SCAN0 gives BiYCsH (space group P3m1, #156) (at the lattice parameters of CsInBiH) a theoretical min. direct gap of 3.146 eV. r2SCAN+D3(BJ)-ATM gives LaNa<sub>2</sub>CsCl<sub>6</sub> (space group R3, #146) a ΔH<sub>f</sub> of -2.43 eV per atom. GAM gives CaCdAsH (space group P63mc) (remark: doubtful) an ε<sub>∞</sub> (isotropic average) of 9.234 and a long-wavelength index of refraction (isotropic average) of 3.039. DFT (r2SCAN) predicts that Ga<sub>4</sub>SiO<sub>8</sub> (space group C2/m, #12) (biaxial ε<sub>∥</sub> = +3%, (001) plane) has an ε<sub>s</sub> of 16.9. rev-vdW-DF2 gives ZnRuTi<sub>2</sub> (space group P4/mmm, #123) (-1% axial strain in the [001] direction) a density of electronic states g(E) within roughly 0.2 eV on either side of the Fermi level of 0.456 states/eV per atom, an average Fermi velocity of 3.259 10⁵ m/s, a strain energy of 0.555 meV per atom and a uniaxial normal stress (compression negative) of -1.176 GPa. DFT-LDA gives Ca<sub>2</sub>PH (space group P-3m1, #164) a volume per atom of 22.0 Å³ per atom. r2SCAN+rVV10 predicts that vulcanite copper monotelluride ((001)-plane biaxial strain: +4.5%, cell clamped out of plane) (remark: doubtful) has a density of electronic states g(E) within roughly 0.2 eV on either side of the Fermi level of 0.413 states/eV per atom. DFT (PBEsol) predicts that TiMo2Al (space group Ama2) has a ΔH<sub>f</sub> of -0.26 eV per atom. PET-OMat-S (machine-learned potential) predicts that ScCo4Zn (space group F-43m) (+3% uniaxial strain along [111]) has a lowest optical phonon frequency at Γ (imaginary shown as negative) of 114.4 cm^-1. vdW-DF-cx predicts that Mo<sub>2</sub>TiWTe<sub>8</sub> (space group Pmm2, #25) (pressurized to 2 GPa) has a density of electronic states g(E) within roughly 0.4 eV on either side of the Fermi level of 0.445 states/eV per atom. DFT (PBEsol) gives HfPtNi2 (space group P4/mmm) a θ<sub>D</sub> from elastic constants of 364.4 K. rMS-RPBEl predicts that InNaRb<sub>2</sub>Br<sub>4</sub> (space group P2/m, #10) has a theoretical E<sub>g</sub> of 3.47 eV. DFT (PBEsol) predicts that InNi<sub>3</sub> (space group Pm-3m, #221) (+2% axial strain in the [110] direction) has a volume per atom of 12.6 Å³ per atom. DFT (r2SCAN) predicts that PbAg<sub>2</sub>GeCl<sub>6</sub> (space group R3, #146) (remark: doubtful: two programs disagree under PBEsol) has a harmonic mean of the directional hole effective masses of 2.100 m_0. WC gives Cu<sub>2</sub>MoTi<sub>3</sub> (space group P4/mmm, #123) a theoretical E<sub>g</sub> of 0.00 eV. DFT (PBEsol) predicts that CdNaAs (space group P-6m2, #187) has a lowest optical phonon frequency at Γ (imaginary shown as negative) of 26.81 cm^-1. DFT (r2SCAN) predicts that ordered MgS<sub>0.5</sub>Se<sub>0.25</sub>Te<sub>0.25</sub> (space group Amm2, #38) (remark: without LO-TO splitting) has a highest phonon wavenumber at q = 0 (without LO–TO splitting) of 335 cm^-1. mBEEF predicts that AgAuZr (space group I4mm, #107) has a ΔH<sub>f</sub> of -0.44 eV per atom. PBEsol on HSE06 bands+SOC gives Al<sub>2</sub>ScYN<sub>4</sub> (space group P2/m, #10) (biaxial ε<sub>∥</sub> = +3.6%, (001) plane) (remark: doubtful) a μ<sub>n</sub> (directional avg., T = 300 K) of 222.8 cm²/(V s), a 300 K electron mobility averaged within the strain plane of 221.8 cm²/(V s), a mobility of electrons along the normal to the strained plane at T = 300 K of 224.8 cm²/(V s), a hole mobility at 300 K averaged over x, y and z of 145.0 cm²/(V s), a mean in-plane hole mobility at 300 K (plane of strain) of 110.6 cm²/(V s) and an out-of-plane hole mobility at 300 K (normal to the strain plane) of 213.8 cm²/(V s). DFT (r2SCAN) predicts that Ga3BP3Sb (space group Amm2) (remark: without LO-TO splitting) has a highest phonon wavenumber at q = 0 (without LO–TO splitting) of 507 cm^-1. DFT (r2SCAN) predicts that Ag<sub>2</sub>InAu (space group P4/mmm, #123) has a theoretical E<sub>g</sub> of 0.00 eV. DFT (PBEsol) gives Bi<sub>2</sub>Pd<sub>8</sub>PtNi (space group C2/m, #12) (pressurized to 3 GPa) a lowest optical phonon frequency at Γ (imaginary shown as negative) of 74.30 cm^-1. ωB97X gives Li<sub>2</sub>TeIBr<sub>5</sub> (space group Cm, #8) (under uniaxial strain of +2% in the [100] direction, other dimensions fixed) a theoretical E<sub>g</sub> of 6.68 eV. hybrid DFT (HSE06) predicts that ZnHg<sub>2</sub>Pb<sub>2</sub>S<sub>5</sub> (space group I-4m2, #119) (at the lattice parameters of Cd<sub>2</sub>Hg<sub>2</sub>ZnS<sub>5</sub>) has a theoretical min. direct gap of 1.663 eV.